Simulation summary

When one impact of a neutral 15 eV He atom on W(100) without adsorbates (incidence along the surface normal, impact parameter 1.36 Å with respect to first-layer W and 1.23 Å with respect to W at 1.5 Å depth, surface temperature 0 K, depth counted downward from the top host atom) is calculated with r²SCAN molecular dynamics (remark: one trajectory, not a mean), the instantaneous depth of the bombarding particle 16.3 fs into the trajectory is 0.57 Å, the instantaneous depth of the bombarding particle 17.7 fs into the trajectory is 0.75 Å, the instantaneous depth of the bombarding particle 27.6 fs into the trajectory is 0.53 Å, the instantaneous depth of the bombarding particle 36.8 fs into the trajectory is -0.95 Å, the instantaneous depth of the bombarding particle 42.1 fs into the trajectory is -2.01 Å and the instantaneous depth of the bombarding particle 49.8 fs into the trajectory is -3.61 Å.